First-principles data

| Crystal | Space group | Case | Functional | Lattice parameter a [Å] | b [Å] | Lattice constant c [Å] | Mean dopant–neighbour distance over the 13 closest atoms [Å] | Change in average atomic volume [%] |
|---|---|---|---|---|---|---|---|---|
| orthorhombic ZrPd3Ge2 | Pmc2_1, #26 | Ti substitutional on Zr, 1 in every 4 substituted | r²SCAN | 3.681 | 7.870 | 6.729 | 2.944 | -1.399 |